crystal & symmetry & case & method & remark & result \\
\hline
low-density non-crystalline InGaZnO$_4$ (mass density 5.53 g/cm³) & - & O atom (bonded to 2 In, 1 Ga and 1 Zn at 1.91 to 2.55 Å), pristine structure from quench run 1 & HSE06 on r2SCAN geometries & such values missed their lab check; a learned potential made the glass & oxygen-17 quadrupolar coupling C_Q 3.11 MHz \\
Al-terminated CsCl-type NiAl(100) with 6.9 N atoms per nm², deposited at random and annealed & - & 2 structures sampled and averaged, surface repeat unit of 131 Å² & r2SCAN + Boltzmann transport & this method missed its lab check on pure metals & complement of the specularity parameter, 1 - p (0 for specular scattering) 0.809; excess resistivity × film thickness per surface, thick-film limit 9.20 μΩ cm nm \\
gas-phase electron-impact dissociative ionization e + XeF$_3$ → XeF$_2$⁺ + F + 2e & - & - & B2GP-PLYP-D3(BJ)//ωB97X-D3(BJ) & not checked against measurements & thermochemical threshold at 0 K 12.46 eV \\
amorphous HfO$_2$ surface with an OH density of 6.7 nm⁻² & - & reaction O-H* + Hf(NMe2)4 → O-Hf(NMe2)3* + HNMe2 (Hf(NMe2)4 = tetrakis(dimethylamido)hafnium) at a full inhibitor layer of (diethylamino)trimethylsilane (bound by SiMe3(NEt2) + H* → SiC3H9* + C4H11N; 2.5 per nm²), less one molecule per cell,, 1.19 nm² supercell & HSE06-D3(BJ)//r2SCAN+rVV10 & not checked against measurements; from a constrained structure, not a true saddle; one patch of a glass that a learned potential made; the top may be a constrained point on the way into the layer & transition-state energy relative to the separated reactants -1.04 eV; E$_{TS}$(inhibited) − E$_{TS}$(uninhibited), each at its best site 1.01 eV \\
α-cristobalite SiO2(101) with 4.9 single silanols per nm², after replacing 0.6 OH per nm² by Cl & - & 1.63 nm² cell & r2SCAN+rVV10 & from a provisional projection & mean Cl-Si ICOHP for added Cl bonded to 1 Si -7.87 eV; average Cl–Si ICOBI of added Cl atoms coordinated to 1 Si 0.86 \\
the aqueous equilibrium [Al(H2O)6]³⁺ + SO4²⁻ ⇌ [Al(SO4)(H2O)5]⁺ + H2O & - & ligand, in any protonation state: sulfate & ωB97M-V/SMD//B3LYP-D4 with 12 explicit outer waters & this method missed its lab check; the method's mean absolute error on like measurements is 1.8 log units & log stability constant (log₁₀ K) at 25 °C 4.3; Δ$_r$G⦵(25 °C) -24.8 kJ/mol \\
amorphous ternary oxide containing gallium and zinc in a mole ratio of 2 to 1 & - & Zn atom (bonded to 4 O; 3.89 Å from the defect) at an O vacancy holding one H (charge -1; as H on metal; the missing O was bonded to 3 Ga; nearest metals Ga at 1.9 Å, Ga at 1.9 Å, Ga at 2.3 Å, Zn at 3.2 Å and Ga at 3.3 Å) & r2SCAN meta-GGA & not checked against measurements; a learned potential made the glass; metals trap two of the electrons, and in HSE06 such forms are almost never as stable as charge +1; without the cell's charged background, about 0.2 eV higher per unit of positive charge; with the core hole its sign may differ & initial-state ΔBE(Zn 1s) vs. the Zn mean in the defect-free film 0.04 eV; initial-state chemical shift of the Zn 1s XPS binding energy from the same atom's defect-free value 0.13 eV \\
alpha-MoSi2 & I4/mmm & - & r2SCAN+SOC + Boltzmann transport & the same calculation in r2SCAN missed its lab check & electron-phonon resistivity at 673 K along [100] 49.3 μΩ·cm; ρ$_{ph}$ along the c axis at 673 K 31.9 μΩ·cm; direction-averaged phonon-limited resistivity at 673 K 41.7 μΩ·cm \\
a single Mo adatom on Co(0001) with Pd in a quarter of its top layer & - & - & transition-state theory on r2SCAN+rVV10 with RPBE's prefactor & not checked against measurements; functionals disagree on its spin; the added element's arrangement is assumed & Γ$_{hop}$ per path in the easiest direction at 25 °C 3200 s⁻¹; Γ$_{hop}$ per path in the easiest direction at 100 °C 250000 s⁻¹; Γ$_{hop}$ per path in the easiest direction at 250 °C 3.6e+07 s⁻¹; Γ$_{hop}$ per path in the easiest direction at 400 °C 5.6e+08 s⁻¹ \\
cubic GaAs & F-43m & Y substituting for Ga at an intrinsic stacking fault (ISF) on (111), in the q = 0 charge state & r2SCAN (VASP) & - & Bader charge of Y at the site nearest the fault plane 1.8 e; minimum Y–As separation for the site nearest the fault plane 2.720 Å; off-center displacement of Y at the site closest to the fault plane 0.10 Å; yttrium Bader net charge away from the fault (bulk-like site) 1.8 e; shortest nearest-neighbour distance d(Y–As) at a site remote from the fault 2.714 Å; off-center displacement of Y far from the fault 0.02 Å \\
hydroxylated α-Al$_2$O$_3$(0001) surface with 15.3 bridging OH groups per nm² & - & C atom (in C2H6AlO3; bonded to 2 H, O and Al) of the adsorbed product of the step O-AlMe2* + O3 → O-AlMe(CH2-OOOH)* (earlier: AlMe3 monomer binds at O-H and loses Me as CH4), 0.73 nm⁻² coverage & HSE06 ΔSCF on r2SCAN+rVV10 geometries & not checked against measurements; the product may have lower forms & C 1s photoelectron binding-energy shift ΔE$_b$, taking C bonded to 3 H and Al in gaseous (CH3)3Al as zero -0.57 eV \\
Ru(0001)-(2×2) with 0.25 ML of O in hcp sites & - & N atom (in C6H18N3Ti; bonded to 2 C and Ti; one of 2 alike) of the adsorbed product of the step Ti(NMe2)4 → Ti(NMe2)3* + NMe2*, 0.99 nm⁻² coverage & r2SCAN on r2SCAN+rVV10 geometries & the product may have lower forms & ground-state q$_{Bader}$(N) -1.24 e; range of initial-state N 1s core-level shifts among like atoms (max − min) 0.21 eV \\
anatase TiO2 with 4 Ta for Ti and 1 Ti vacancy in 12 formula units & - & lowest arrangement found, stress-free & HSE06 on r2SCAN+rVV10 geometries & the same calculation in r2SCAN+rVV10 missed its lab check; the rutile cell can't hold a distortion that may lower it; these methods wrongly put other TiO2 phases below rutile & energy relative to rutile -79.1 meV per formula unit \\
polar o-phase (Pca21) Hf$_{0.5}$Zr$_{0.5}$O$_2$ (100) film with 4 layers of metal ions and vacuum on both sides & - & c-axis polarization, alternating hafnium and zirconium planes, H$_2$O uptake of 2 per 26 Å² per side & r2SCAN+rVV10 & not checked against measurements & mean M–(μ_3-O) bond distance on the face with positive bound charge 2.13 Å; average Bader charge of 3-fold coordinated O on the positive polar surface -1.33 e; average length of the bond from OH to its 1 coordinating metal ion at the positive polar termination 2.08 Å; mean atoms-in-molecules (AIM) charge of OH linked to 1 cation on the positively poled face -0.70 e; ⟨d(M–OH)⟩ for μ_2-OH on the P+ face 2.15 Å; average QTAIM charge of OH with 2 cation neighbors at the surface with positive polarization charge -0.67 e \\
saddle point on the gas-phase reaction path from Si(CH$_3$)$_3$(OCH$_3$) + Si(OH)(CH$_3$)(OSiH$_3$)$_2$ to Si(CH$_3$)(OSiH$_3$)$_2$(OSi(CH$_3$)$_3$) + CH$_3$OH & - & singlet path; second reactant: a molecular model of a silanol beside a methyl; surface modeled: a low-k organosilicate & ωB97X-D3(BJ) & - & interatomic distance R(Si-O) of the cleaving bond 1.88 Å; MBO of the breaking Si–O bond 0.68; interatomic distance R(H-O) of the cleaving bond 1.41 Å; MBO of the breaking H–O bond 0.22; bond-forming Si···O distance 2.05 Å; Mayer bond index for the forming Si-O bond 0.52 \\
Mg-Hf co-doped wurtzite AlN with 16.7% Mg and 16.7% Hf on the cation sites & - & (0001) film, +2% epitaxial strain, one Al$_{32}$Mg$_8$Hf$_8$N$_{48}$ SQS supercell & r2SCAN+rVV10 & - & density 4.713 g/cm3; effective polar optical phonon frequency in the plane normal to c 589 cm⁻¹; c-axis effective polar phonon wavenumber 465 cm⁻¹ \\